DFT results

compound & symmetry & case & theory & remark & result \\
\hline
Sr5Te4Se & I4/mmm & holes & HSE06 with spin–orbit coupling & - & Seebeck coefficient α for a doping density of 1e+18/cm³ at 900 K 592 μV K⁻¹; Seebeck coefficient α for a doping density of 1e+19/cm³ at 900 K 395 μV K⁻¹; Seebeck coefficient α for a doping density of 1e+20/cm³ at 900 K 208 μV K⁻¹; Seebeck coefficient α for a doping density of 1e+21/cm³ at 900 K 76 μV K⁻¹ \\
Na2Cd(SO4)2 (sodium cadmium sulfate) & No. 15 & valence-band holes & HSE06 with spin–orbit coupling & - & Seebeck coefficient α for a doping density of 1e+18/cm³ at 300 K 692 μV K⁻¹; Seebeck coefficient α for a doping density of 1e+19/cm³ at 300 K 493 μV K⁻¹; Seebeck coefficient α for a doping density of 1e+20/cm³ at 300 K 297 μV K⁻¹; Seebeck coefficient α for a doping density of 1e+21/cm³ at 300 K 115 μV K⁻¹ \\
CaMn2Ge2 & No. 139 & - & PBEsol & - & bulk resistivity at room temperature 79 μΩ-cm \\
La3Ga3Al2SnO14 & No. 150 & - & r2SCAN & signs depend on the cell's orientation & piezoelectric constant d11 -3.7 pC/N; piezoelectric constant d14 2.9 pC/N \\